First-principles data

compound & symmetry & case & functional & remark & result \\
\hline
Bi$_2$HgInSb$_2$ & Pm & - & DFT (PBEsol) & without LO-TO splitting & highest Γ-point phonon frequency 121 1/cm \\
NaO$_2$Cl & C2/c & +1% uniaxial strain along [001] & DFT (PBEsol) & - & E$_{strained}$ − E$_{unstrained}$ 0.210 meV per atom; axial stress under uniaxial loading (tensile positive) 0.446 GPa \\
Zr$_2$HfSeS$_5$ & Cm & - & rVV10 & - & formation energy per atom -1.63 eV atom⁻¹ \\
W$_2$ZrHfGe$_2$ & I4mm & - & DFT (r2SCAN) & without LO-TO splitting & highest Γ-point phonon frequency 256 1/cm \\
AlMn$_3$Cr$_2$ & P4/mmm & at 10 GPa & hybrid DFT (HSE06) & - & volume 10.7 Å^3/atom \\
RuNb$_5$ & P4/mmm & - & DFT (r2SCAN) & - & volume 17.2 Å^3/atom \\
AlInLi$_2$SeS$_3$ & P1 & - & hybrid DFT (HSE06) & - & calculated direct band gap 3.750 eV \\
RbKTe & F$\bar{4}$3m & - & r2SCAN+rVV10 & - & calculated band gap E$_g$ 2.35 eV \\
Ni$_2$Ru$_2$Mo & I4mm & - & DFT (PBEsol) & - & bulk modulus B 280 GPa \\
Fe3CoPd2 & P4/mmm & on the lattice of Fe3CoNi2 & DFT (PBEsol) & - & net spin moment 1.36 μB per atom \\
Zr$_2$PtS$_3$Se$_3$ & P3m1 & - & HSEsol & - & calculated direct band gap 1.598 eV \\
Zr4InAl & P-6m2 & - & DFT (r2SCAN) & - & formation energy per atom -0.37 eV atom⁻¹ \\
Al$_4$PtCuIr$_2$ & C222 & - & DFT (r2SCAN) & without LO-TO splitting & highest Γ-point phonon frequency 481 1/cm \\
V3In & P4/mmm & - & HISS & - & volume 14.8 Å^3/atom \\
MgTe & R3m & - & PET-OMAD-S (machine-learned potential) & - & elastic Debye temperature θ$_D$ 175.9 K \\
ScGeTe$_3$ & P$\bar{3}$1m & - & rVV10 & - & lowest zone-centre optic mode frequency (negative when imaginary) 52.40 1/cm \\